Calculated properties

Compound, Space group, Theory, Result
monoclinic Cs3KLi2P2, Pm, r2SCAN+D4, lowest ω_opt(Γ) (< 0 if imaginary) 38.77 1/cm; mean clamped-ion dielectric constant 5.481; direction-averaged n(0) 2.341
rhombohedral In2Al2As3Sb, R3m, DFT-r2SCAN, lowest ω_opt(Γ) (< 0 if imaginary) 31.72 1/cm
RbNa2H3, Immm, DFT-r2SCAN, lowest ω_opt(Γ) (< 0 if imaginary) 76.00 1/cm
rhombohedral CaHfO3, R-3, r2SCAN+D3(BJ), lowest ω_opt(Γ) (< 0 if imaginary) 125.5 1/cm; mean clamped-ion dielectric constant 3.702; direction-averaged n(0) 1.924; optical birefringence (extraordinary minus ordinary) -0.106